With r²SCAN, we obtain for Sn_i in Si-rich a-SiN:H with 13 at.% H (average of the lowest-energy sites of the cells) (remark: not checked against measurements; the glass is a bond-switching model) a (+2/0) transition level above the valence band of 0.49 eV. With r²SCAN, we obtain for S_{N}-Si_{B} in c-BN (most stable configuration of each charge state) (remark: the pair may not be bound; not checked against measurements) a relaxation volume in charge state +2 with the Fermi level at the valence band maximum of 17.1 Å^3, a relaxation volume ΔV_rel of the +2 charge state, Fermi energy at the conduction band edge of 18.1 Å^3, a dΔE_f/dε for (001) in-plane biaxial strain (positive in tension), q = +2, εF = 0 at the VBM of -656 meV/%, a dE_f/dε for uniaxial stress ∥ [110] (ε > 0 in tension, q = +2, EF = E_VBM, min. over orientations) of -344 meV/% and a max. dE_f/dε over orientations (uniaxial stress ∥ [110], tensile ε > 0, q = +2, EF = E_VBM) of -315 meV/%. Calculations on an In atom (bonded to 5 O; 2.84 Å from the defect) at interstitial H (charge +1; as a hydroxyl; nearest metals In at 2.6 Å, In at 2.7 Å, In at 2.7 Å, In at 2.8 Å and In at 2.9 Å) in amorphous In-Zn oxide (In:Zn = 1:1) with LAK on r2SCAN geometries (remark: such values missed their lab check, which had only other elements; a learned potential made the glass) yield a ¹¹⁵In NQCC (C_Q) of -240 MHz. With HSE, we obtain for the point defect N_{i} in corundum (Al2O3) (total magnetization (μB): 1 for q = 0, 0 for q = -1, metastable minimum for q = -1) a mass-weighted lattice relaxation ΔQ between the 0 and -1 charge states of 1.67 amu^½ Å and a maximum displacement of any atom between the q = 0 and q = -1 geometries of 0.24 Å. With optB88-vdW on rev-vdW-DF2 geometries, we obtain for an ordered monolayer of the alcohol C8H18O (R-OH → RO* + ½ H2, R = octyl) on Au(111) (clean surface) (4.58 molecules/nm², 1 per cell) (remark: this kind of calculation missed its lab check; such changes were mostly too negative; noisy by about 0.05 eV; without the herringbone reconstruction) a work function difference (coated minus uncoated) of -0.78 eV. Calculations on a regular N site near the Si4O5N2/Si(001) interface (0.6 Å into the Si from interface 1, total charge +1, reaction: H in a bond of the channel → H on the interface's N) with r2SCAN + harmonic transition-state theory (remark: one path at one site in one model; only H's modes are counted; no tunnelling; not checked against measurements) yield a hydrogen/deuterium rate ratio of the forward reaction at 125 °C of 2.0 and a hydrogen/deuterium rate ratio of the forward reaction at 400 °C of 1.6. With r2SCAN+rVV10, we obtain for the reaction Hf-O + HCl → Hf-Cl + H-O of one molecule with one Hf-O bond in amorphous Hf2Si2O5N2 (at one 2.02 Å bond picked for a low transition state, with the attacked Hf bonded to 3 O and 2 N, and the leaving O to 1 Si and 1 Hf at an angle of 104° to the bond, in the product) (remark: a learned potential made the glass; the attacked bond doesn't fully break) a Hf–O distance for the scissile bond (attacked to departing atom) of 2.20 Å, a d(Hf–Cl) between the attacked atom and the Cl from the molecule of 2.64 Å, a distance d(Cl–H) between the molecule's Cl and the H being transferred of 2.02 Å and an O(leaving)–H(transferred) distance of 1.00 Å. Calculations on Pt adatom on freestanding monolayer 1T-SnSe2 with HSE (remark: the adatom has sunk in, nearly as a split interstitial; such values missed their lab check) yield a (+2/+1) double donor level above the valence band of 0.30 eV, a (+2/+1) double donor level below the conduction band of 1.22 eV, an ε(+2/+1) vs. vacuum of -6.28 eV, a (+1/0) donor level above the valence band of 0.60 eV, a (+1/0) donor level below the conduction band of 0.93 eV and an ε(+1/0) vs. vacuum of -5.98 eV. With rev-vdW-DF2, we obtain for F transfer to the surface (Al(CH3)3F* → Al(CH3)3* + F*) on the Al-terminated Al3Ta(110) slab with a preadsorbed C layer of 8.6 atoms nm⁻² (supercell area of 1.4 nm²) (remark: the layer has a lower arrangement that the search missed; the surface itself rearranges; counts from the reactant's rearranged layer; may include a further rebuilding of the surface; further bonds break past the saddle) a length of the breaking Al-F bond in the transition state of 3.17 Å, a magnitude of the imaginary frequency at the transition state in the rigid-slab approximation of 59 1/cm and a ZPVE correction to the forward barrier height of -0.06 eV. With HSE06 ΔSCF on r2SCAN+rVV10 geometries, we obtain for a surface Ti atom (bonded to 5 O, and to F of the adsorbate; 0.4 Å below the adsorbate-free surface's top heavy atom; one of 2 alike) beside reacted XeF2 (split into Xe (with no bond to the surface) and 2 × F (on Ti)) on bare anatase-phase TiO2 (101) substrate (at a coverage of 0.86/nm²) (remark: its lab check passed, but had no case like this; other products may be lower; less sure, as electrons probably drifted into a level that the hole pulls down; less sure for a transition metal in a compound) a binding energy offset of the titanium 2p3/2 photoemission peak from the substrate's own peak of 0.06 eV. Calculations on an O atom (neighbours Zn at 1.89 Å (which has 4 O), In at 2.07 Å (5 O), In at 2.14 Å (5 O), In at 2.34 Å (4 O); 2.79 Å from the defect) at an O vacancy (charge 0; the missing O was bonded to 3 In; nearest metals In at 1.5 Å, In at 1.9 Å, In at 2.7 Å, In at 2.8 Å and Zn at 2.9 Å) in a-In-Zn-O (cation ratio In:Zn = 5:1) with LAK on r2SCAN geometries (remark: such values missed their lab check; a learned potential made the glass) yield a ¹⁷O C_Q of 3.16 MHz and an asymmetry parameter η of the electric field gradient tensor of 0.35. Calculations on the point defect Ni_{i} in Ta4N5 [I4/m] with r²SCAN yield a Bader charge on Ni of 0.43 e, an atomic magnetic moment of nickel of 0 μ_B, a trace of the relaxation volume tensor of 4.5 Å^3 and a nearest Ni–N separation of 1.88 Å. Calculations on the point defect As_{Se} in MgZn3Se4 [P-43m] (chemically ordered alloy) with DD-RSH-CAM (remark: this method missed its lab check on levels) yield an emission FWHM at 300 K for electron capture in charge state 0 of 0.42 eV. With PBEsol ΔSCF on r2SCAN+rVV10 geometries, we obtain for a C atom (bonded to 3 H and C; C-C 1.47 Å) of intact adsorbed acetylacetone (enol) on AlN(0001) surface with three F atoms per four surface Al atoms (at a coverage of 1.00/nm²) (remark: not checked against measurements; the slab has an unscreened polarization field; a bond of the surface opens) a C 1s XPS chemical shift vs. C bonded to 3 H and one C (1.50 Å bond to its heavy neighbor) in gaseous acetylacetone of -0.30 eV. Calculations on (0001)-oriented wurtzite Al0.67Sc0.33N between shorted (110)-oriented molybdenum electrodes (8 cation planes thick, ordered alloy with zigzag chains of the rarer cation, bcc Mo strained to fit the film, abrupt single-domain model, with 1/3 N removed for each outermost cation at its top interface, polarized toward the top interface) with PBEsol on r2SCAN+rVV10 geometries (remark: not checked against measurements) yield an n-type Schottky barrier shift at the top interface with respect to the stoichiometric case of -0.37 eV. Calculations on C on Si's site next to interstitial F in alpha-quartz SiO2 [P3221] (net spin 1 μB at charge -2 and 0 μB at charge -3) with r²SCAN (remark: it has rearranged away from the named sites; the pair isn't bound at some charges; an unsure charge correction; such energies were too low in their lab check) yield a vertical photoionisation energy for electron release from charge state -3 of 3.40 eV and an Eem for hole capture at q = -3 (vertical, if radiative) of 3.21 eV. Calculations on an O atom (bonded to 3 In; to 4 In without the defect; 2.48 Å from the defect) at interstitial H (charge -1; as H on metal; nearest metals In at 1.9 Å, In at 2.1 Å, Ga at 2.3 Å, Ga at 2.6 Å and In at 2.8 Å) in amorphous In-Ga-Zn oxide (In:Ga:Zn = 10:1:1) with LAK on r2SCAN geometries (remark: such values missed their lab check; a learned potential made the glass; usually not the lowest form at this charge) yield a ¹⁷O C_Q of 4.32 MHz. With PBE0-D3(BJ)/SMD//B3LYP-D4, we obtain for HF2⁻ attack on a Ti(OH)3-OTi(OH)3 cluster representing TiO2 with Ti–O bond rupture in aqueous medium (1 further explicit water, etchant at 1 M, pathway in which the metal is attacked first by the new group) (remark: this method missed its lab check; the change with temperature is unreliable; the metal has fewer neighbors than in many solids, so may react far more easily than its film; the metal may hold too few waters; with so few waters the barrier may be far off; ωB97M-V's barriers on metals are below measured ones; forms with a further bridge, which can be much lower, were left out) a common logarithm of the transition-state theory (TST) rate per bond per second in 1 molar etchant at 80 °C of 5.1. Calculations on In on Al's site near the interface of Al2O3 on As-terminated In0.5Ga0.5As(001) (d = 5.1 Å from interface 1 (upper As-terminated In0.5Ga0.5As(001)/a-Al2O3 interface) into amorphous Al2O3, coordinated by 5 O) with TASK (remark: one site in one model; includes a wider rearrangement of the stack; not converged with the cell's size; the same calculation in HSE06 missed its lab check) yield a U_eff (q = -1) of -1.27 eV. With r2SCAN ΔSCF on r2SCAN+rVV10 geometries, we obtain for a Cl atom (in Cl2OW; bonded to W, and to Si and Co of the surface) of reacted WOCl4 (split into Cl2OW (on Co and Si), Cl (on Si) and Cl (on Co and Si)) on bare CoSi2(111) slab whose topmost trilayer is Si–Co–Si (at a coverage of 0.91/nm²) (remark: not checked against measurements; other products may be lower) a ΔBE(Cl 2p3/2) vs. Cl bonded to W in WOCl4(g) (adsorbate-free surface work function Φ added) of -1.61 eV, a Cl 2p3/2 BE shift, initial-state part (adsorbate-free surface WF added, reference: Cl bonded to W in gas-phase WOCl4) of 0.94 eV and an electronic relaxation part of the work-function-corrected chlorine 2p3/2 XPS shift vs. Cl attached to W in WOCl4 vapour (Φ of the adsorbate-free surface added) of -2.55 eV. Calculations on HCHO* → CH2* + O* on Mo(110) precovered with 1.7 C6H6/nm² (supercell area of 1.75 nm²) with harmonic transition-state theory on rev-vdW-DF2 (remark: this method missed its lab check on clean surfaces' barriers; any barrier to entering the layer is left out) yield a log10 of the reactive sticking probability at 300 °C, assuming no blocking by the layer of 0.0. Calculations on an ordered monolayer of the carboxylic acid C5H10O2 (R-COOH → RCOO* + ½ H2, R = butyl) on Cu(110) (clean surface) (5.58 molecules/nm², 1 per cell) with rev-vdW-DF2 yield a number of gauche torsions along the tails, Ng of 0 per cell, an average number of bonds between adsorbate and surface, Nb of 2 per molecule and an average O–Cu bond length (molecule–surface) of 1.93 Å. With ωB97X-D3(BJ) (ωB97X-V for some structures), we obtain for the reactant complex of the gas-phase silylation Ni(acac)2 + SiH2Cl2 → Ni(SiHCl2)(acac) + Hacac (triplet; Hacac: acetylacetone (enol), acac: acetylacetonate) (remark: a ground state's spin is unsure) an entropy with respect to the infinitely separated reactants (298 K, 1 bar) of -165.3 J/(mol K). Calculations on InAlP2 (P-4m2) with Be on 3.12% of the Al sites (3.4×10²⁰ cm⁻³) (ordered alloy, periodic array of neutral dopants, at the undoped r2SCAN lattice, no spin-orbit coupling) with r²SCAN (remark: not checked against measurements) yield a number of mobile holes per impurity atom of 1. Calculations on B_{Ga}-V_{N} in alpha-GaN (charge +1, C3v symmetry, local vibrational mode: the 2nd highest of 5, mostly of atoms other than the defect's B) with HSE06 at r2SCAN's lattice yield a harm. freq. of 812 1/cm. With LDA on r2SCAN+rVV10 geometries, we obtain for a polar Pca2_1 Hf0.5Zr0.5O2(001) slab between the O faces of two RuO2(100) electrodes shorted together (8 cation planes thick, ordered alloy, rutile RuO2 strained to fit the film, abrupt single-domain model, polarization counted from cubic fluorite, with 1/2 O added and 1/2 H added for each outermost cation at its top interface) (remark: not checked against measurements; sensitive to spin; such voltages were far off in lab checks, mostly with the wrong sign) a Vbi at D = 0 (top electron barrier minus bottom) of 1.05 V. Calculations on Hf_W in a-W64B20N16 (site-averaged) with RPBE on r2SCAN geometries (remark: not checked against measurements; a learned potential made the glass; some hops end in hardly any well; only 2 sites gave a value; sites were chosen for an easy hop of the host's atom) yield a vacancy exchange barrier with a neighboring W vacancy of 0.61 eV. Calculations on the point defect Si_{Ni} in Ni2Al3 [P-3m1] with optB86b-vdW on r2SCAN geometries (remark: not checked against measurements) yield a Si impurity formation energy, referenced to bulk Si and bulk Ni of 1.78 eV. With HSE, we obtain for F_{C}-F_{i} in 4H-SiC (quasi-cubic C site, spin moment 0 μB in charge state +2 and 1 μB in charge state +1) (remark: such barriers missed their lab check, and real ones can be far lower) an activation barrier for capture of an electron at charge +2, Marcus model of 0.70 eV. With r²SCAN, we obtain for MgZnO2, Pmc2₁ phase, with 6.25% of Mg replaced by Ga (1.3 × 10^21 cm^-3) (ordered alloy, neutral dopants in a periodic supercell, undoped r2SCAN lattice parameters, without SOC) (remark: not checked against measurements) a Fermi level relative to the conduction band minimum of 1.082 eV. With HSE06-D3(BJ)//r2SCAN+rVV10, we obtain for the etch step (*N)ZrF3 + HCl(g) → *NH + ZrClF3(g) (HCl breaking the last Zr-N back bond; once the site has reacted with 2 HF; Zr in place of the reacting Si atom; the site also has a dative bond to *NH2) on β-phase Si3N4 (0001) surface functionalized with NH2 at 6.0 groups/nm² and NH at 6.0 groups/nm² (cell area 1.50 nm²) a calculated Eg of the thin slab before reaction, surface states included of 4.68 eV, a highest occupied orbital energy of the initial slab on the absolute vacuum scale of -5.69 eV, a slab conduction band minimum (CBM) including surface states, relative to vacuum, before reaction of -1.01 eV, a calculated thin-slab E_gap incl. surface states after reaction and desorption of any volatile product of 4.17 eV, a vacuum-aligned highest occupied level of the product slab, free of gaseous products of -4.90 eV and a vacuum-aligned lowest unoccupied level of the product slab, free of gaseous products of -0.73 eV. Calculations on an α-In2Se3-type monolayer of In2S2Se (S-In-S-In-Se from the bottom) (the polar form is the one with its fourfold metal below, in a form with the polarity reversed, on its own relaxed lattice) with r2SCAN+rVV10 (remark: not checked against measurements) yield a ΔE relative to the polar phase of -0.97 meV per 5-atom cell.